Computed values

Within hybrid DFT (HSE06), a Ga vacancy near the interface of SiO2 on the polar faces of Al0.25Ga0.75N (3.2 Å into the Al0.25Ga0.75N from interface 1, the metal face, (0001), of Al0.25Ga0.75N against SiO2, at a site bonded to 4 N) (remark: one site in one model; this method missed its lab check; includes rebonding) is found to have an ε_vert(-1→-2) − E_VBM(Al₀.₂₅Ga₀.₇₅N) of 2.82 eV, an E_relax after vertical transition (-1 → -2) of 0.79 eV, an ε_vert(-2→-1) − E_VBM(Al₀.₂₅Ga₀.₇₅N) of 1.46 eV, an E_relax after vertical transition (-2 → -1) of 0.57 eV and a mass-weighted atomic displacement on charge capture or emission, ΔQ (-1/-2) of 5.2 amu^½ Å.